Crystal & Space group & System & expt. & Functional & Remark & Static permittivity \\
\hline
Li2TaSbO6 & R3 & +4.5% shear strain between [0001] and [11-20] & - & DFT (PBEsol) & - & 24.3 \\
MgZnO2 & Pmn21 & +1% biaxial strain in the (001) plane, other dimensions held & - & DFT (PBEsol) & - & 7.6 \\
Rh2CdO4 spinel & - & on the lattice of ZnRh2O4 & - & DFT (PBE) & doubtful & 11.6 \\
AlB2N3 & Imm2 & +1.5% shear strain between [010] and [001] & - & DFT (PBE) & - & 9.0 \\
SnSi4C5 & I-4m2, no. 119 & -1.5% biaxial strain in the (001) plane & - & DFT (PBE) & doubtful & 11.1 \\
wurtzite CdTe & P63mc & - & CdTe (zincblende, F-43m): static permittivity = 10.2 (300 K) & DFT (PBE) & doubtful & 12.5 \\
SrTiO3 & P4mm & at 6 GPa & SrTiO3 (cubic, Pm-3m) at ambient pressure: static permittivity = 310 & DFT (PBEsol) & doubtful & 302.5 \\
Zn3HgS4 & P3m1, no. 156 & +0.75% biaxial strain in the (0001) plane & - & DFT (PBE) & doubtful & 11.9 \\